Computed values

crystal; space group; method; Ti 3d electron count per atom (filled states); occupied Ti 3d band center relative to the valence band maximum [eV]; O 2p electron count per atom (filled states); occupied O 2p band center relative to the valence band maximum [eV]
CaTiO3 (calcium titanate); R-3c, rhombohedral; r²SCAN; 2.0; -3.18; 5.1; -2.09